First-principles data

Task: estimate the RPBE ΔSCF on r²SCAN+rVV10 geometries result for a surface Cu atom (bonded to 9 Cu, and to 2 C of the adsorbate; 0.1 Å above the adsorbate-free surface's top heavy atom; one of 2 alike) beside intact adsorbed 3-hexyne on bare Cu(111) surface (coverage 0.67 per nm²) (remark: its lab check passed, but had no case like this).
Answer: Cu 2p3/2 core-level binding energy relative to EF (calibrated against one experimental peak) 932.83 eV and Cu 2p3/2 chemical shift referenced to the substrate's own Cu 2p3/2 line 0.02 eV

Q: What does r²SCAN ΔSCF on r²SCAN+rVV10 geometries give for a surface Cu atom (bonded to O, and to Cl of the adsorbate; 0.6 Å below the adsorbate-free surface's top heavy atom) beside reacted SiH2Cl2 (split into ClH2Si (on Cu and O) and Cl (on Cu)) on bare Cu2O(111) (coverage 0.81 per nm²) (remark: its lab check passed, but had no case like this; another termination may be more stable; the surface is metastable, as it has a lower form; includes a rearrangement of the slab; its calibration, in a metal, may not carry over; other products may be lower; less sure for a transition metal in a compound)?
A: The Cu 2p3/2 binding energy (referenced to the vacuum level of the adsorbate-free surface, calibrated to one measured line) is 937.74 eV.